Calculated properties

When the reaction Mo(NtBu)2(NMe2)2 → Mo(NtBu)2(NMe2)* + NMe2* (Mo(NtBu)2(NMe2)2 = bis(tert-butylimido)bis(dimethylamido)molybdenum) on amorphous MoO3 slab with a surface OH density of 4.1 per nm², modeling the native oxide on molybdenum (in-plane cell area 1.46 nm²) is calculated with r2SCAN+rVV10 (remark: this method missed its lab check on barriers; from a constrained structure, not a true saddle; one patch of a glass that a learned potential made), the transition-state level, with the zero of energy at the separated reactants is -0.82 eV.

We ran LAK on Li2PdH2 (space group I4/mmm) (r2SCAN structure) and found that its specific Sharvin conductance, (001) plane is 0.0490 ×10¹⁵ S/m², its specific Sharvin conductance, (100) plane is 0.228 ×10¹⁵ S/m², its specific Sharvin conductance, (110) plane is 0.228 ×10¹⁵ S/m², its specific Sharvin conductance, (101) plane is 0.219 ×10¹⁵ S/m² and its specific Sharvin conductance, (111) plane is 0.223 ×10¹⁵ S/m².

When an O atom (bonded to 2 In and 1 Ga; 3.90 Å from the defect) at an O vacancy (charge +2; the missing O was bonded to 2 In and 2 Zn; nearest metals In at 2.4 Å, Zn at 2.4 Å, In at 2.4 Å, Zn at 2.5 Å and Zn at 3.2 Å) in amorphous InGaZnO4 (cooled at 270 K/ps) is calculated with LAK on r2SCAN geometries (remark: such values missed their lab check; a learned potential made the glass), the NQCC C_Q for ¹⁷O is 5.16 MHz.

We ran transition-state theory on r2SCAN+rVV10 on HfCl4 adsorbed on a full inhibitor layer of bis(dimethylamino)dimethylsilane (bound by SiMe2(NMe2)2 + H* → SiC4H12N* + C2H7N; 2.1 per nm²), less one molecule per cell, on amorphous SiO2 with 4.1 OH/nm² (in-plane cell area 1.45 nm², pressure of the gas 10 Pa) (remark: not checked against measurements; one patch of a glass that a learned potential made; the reference layer relaxed to a lower form; the slab has a lower form; with estimated vibrations) and found that its log10(θ) at adsorption-desorption equilibrium for the intact molecule, 250 °C, reactions ignored is -2.6.

When wurtzite Al0.67Sc0.33N in which Ca replaces 12.5% of the cations and 4.17% of the N sites are left vacant for charge compensation (fully relaxed, single Al26Sc16Ca6N46 SQS, single domain) is calculated with r2SCAN+rVV10 (remark: not checked against measurements; linear only in small strains), the piezoelectric coefficient e33 is 3.11 C/m², the piezoelectric coefficient e31 is -0.65 C/m², the piezoelectric coefficient e15 is -0.26 C/m² and the substrate-clamped piezoelectric coefficient (e31,f) is -3.10 C/m².

When the gas-phase dissociation hmds → (CH3)2SiNSi(CH3)3 + CH3 (parent molecule: bis(trimethylsilyl)aminyl radical) is calculated with ωB97M-V//ωB97X-D3(BJ) (remark: not checked against measurements), the bond dissociation energy at 0 K is 1.61 eV.

When the gas-phase dissociative ionization e⁻ + TiCl2(NH3) → TiCl(NH3)⁺ + Cl + 2 e⁻ is calculated with CCSD(T)//ωB97X-D3(BJ) (remark: not checked against measurements), the thermodynamic threshold energy at 0 K is 11.09 eV.

We ran r2SCAN + transition-state theory on interstitial hydrogen in amorphous indium gallium zinc oxide (In:Ga:Zn = 1:4:1) (remark: a learned potential made the glass; the activation energy is too high, to judge by measurements) and found that its σEa of the defect diffusion coefficient over samples, charge +1, 100 to 400 °C is 0.14 eV.

We ran r2SCAN+rVV10 on zincblende GaN with 25% Sc cation substitution (0 GPa, Ga36Sc12N48 quasirandom supercell, single configuration) and found that its unit-cell parameter a is 4.583 Å.

We ran HISS on one added water molecule (whole or as two hydroxyls) in amorphous In-Zn oxide (In:Zn = 1:5) (at a site beside a void where it rests at charge 0 as two hydroxyls, with O bonded to Zn at 2.05 Å, Zn at 2.06 Å, Zn at 2.21 Å, and O bonded to Zn at 1.95 Å, Zn at 2.01 Å, Zn at 2.05 Å) (remark: a learned potential made the glass; not checked against measurements, and a related check on crystals missed; one site in one model; includes a lasting rearrangement of the glass) and found that its ΔE(molecule → 2 OH) is -0.80 eV.

We ran scalar-relativistic MP2 on the isolated neutral Cu–Zr diatomic system (lowest state identified, spin-unrestricted SCF) (remark: unlike r2SCAN's) and found that its 2M_S at R = 0.6 Å is 3.

We ran r2SCAN on an O atom (bonded to 1 Ga and 2 Zn; 2.48 Å from the defect) at interstitial H (charge +1; as a hydroxyl; nearest metals Zn at 2.3 Å, Zn at 2.4 Å, Zn at 2.5 Å, Zn at 2.8 Å and Zn at 3.2 Å) in amorphous Ga-Zn oxide (Ga:Zn = 1:1) (remark: such values missed their lab check; a learned potential made the glass) and found that its NQCC C_Q for ¹⁷O is 4.21 MHz and its quadrupolar asymmetry is 0.42.

When the C_N–C_N complex in β-Si3N4 (charge 0, on the N site with 3 Si at 1.73 Å, atom: Si with 3 N at 1.72 to 1.74 Å and 1 C at 1.88 Å, 1.9 Å from the defect) is calculated with r2SCAN ΔSCF (remark: such values missed their lab check; the frozen core may make Si's shifts 10 to 20% too large), the Si 2p core-level shift relative to the perfect crystal is -0.42 eV, the initial-state contribution to the Si 2p core-level shift relative to the perfect crystal is -0.28 eV and the screening contribution to the Si 2p binding-energy shift with respect to the pristine crystal is -0.14 eV.

We ran transition-state theory with Eckart tunneling on ωB97M-V//ωB97X-D3(BJ) on the gas-phase ligand exchange AlF3 + SiH2Cl2 → AlHF2 + SiHCl2F (remark: not checked against measurements) and found that its log10 of the fraction of collisions leading to reaction at 100 °C (high-pressure limit) is -9.5, its log10 of the fraction of collisions leading to reaction at 200 °C (high-pressure limit) is -8.5, its log10 of the fraction of collisions leading to reaction at 300 °C (high-pressure limit) is -7.9 and its log10 of the fraction of collisions leading to reaction at 400 °C (high-pressure limit) is -7.5.

We ran PBEsol on r2SCAN geometries on an extra Co atom in amorphous CaMgSi2O6 (charge 0, mean over cells' lowest sites) (remark: not checked against measurements; a learned potential made the glass; this method may prefer other sites) and found that its incorporation energy with respect to bulk Co is 3.06 eV and its solution energy relative to a free Co atom is -2.76 eV.

When zinc-blende SiC (3C, F-43m) containing 7.6×10²⁰ Sb atoms/cm³ in place of 1.56% of the C atoms (periodic charge-neutral doping, pristine r2SCAN lattice constants, SOC not included) is calculated with HSE06 on r2SCAN geometries (remark: this method missed its lab check), the optical effective mass for the same electron doping modeled by a rigid Fermi-level shift in the undoped host is 0.335 m_e and the unscreened plasma energy of the undoped host in the rigid-band approximation at the same electron concentration is 1.76 eV.